Calculated properties

BiCa2O6Pt [P21/c, no. 14] / DFT (r2SCAN) / plasma frequency: 0.45 eV / rms Fermi velocity: 1.38 ×10⁵ m/s / resistivity times mean free path: 361 ×10⁻¹⁶ Ω m² / lowest plasma frequency: 0.37 eV / highest plasma frequency: 0.50 eV / resistivity times mean free path along best axis: 293 ×10⁻¹⁶ Ω m²
Au2GaNiO6 [C2/c, no. 15] / r²SCAN+U / mean Bader basin volume (Ni): 8.0 Å³ / mean Bader basin volume (Au): 15.8 Å³ / mean Bader basin volume (Ga): 8.0 Å³ / mean Bader basin volume (O): 10.8 Å³
Al3FeHf2Ir2Zr [Cm, no. 8] / DFT (r2SCAN) / formation energy: -0.76 eV per atom
FrH4O5Sb [P-1, no. 2] / r²SCAN shifted to the HSE06 gap / refractive index at long wavelengths: 1.64 / electronic permittivity: 2.70 / refractive index at 589 nm: 1.66 / birefringence at long wavelengths: 0.019 / birefringence at 589 nm: 0.020 / Abbe number: 57
Ba2NPZn [P21/m, no. 11] / r²SCAN+rVV10 / field gradient Vzz (Zn): 15.1 ×10²¹ V/m² / field gradient's asymmetry (Zn): 0.51 / quadrupole coupling size (Zn): 44.5 MHz / highest NQR line (Zn): 12.8 MHz / field gradient Vzz (P): 2.60 ×10²¹ V/m² / field gradient's asymmetry (P): 0.64
Au2CaGa5 [Immm, no. 71] / DFT (r2SCAN) / plasma frequency: 5.33 eV / rms Fermi velocity: 7.85 ×10⁵ m/s / resistivity times mean free path: 14.6 ×10⁻¹⁶ Ω m² / lowest plasma frequency: 4.76 eV / highest plasma frequency: 6.01 eV / resistivity times mean free path along best axis: 11.8 ×10⁻¹⁶ Ω m²
C24H34O2S2 [P-1] / r²SCAN with spin–orbit coupling / valence spin splitting: 0.00 meV / valence spin splitting coefficient α: 0.00 eV Å / conduction spin splitting: 0.00 meV / conduction spin splitting coefficient α: 0.00 eV Å
AgPd2Pt3 [P4/mmm, no. 123] / DFT (r2SCAN) / permittivity at 633 nm (ε1): -19 / permittivity at 633 nm (ε2): 22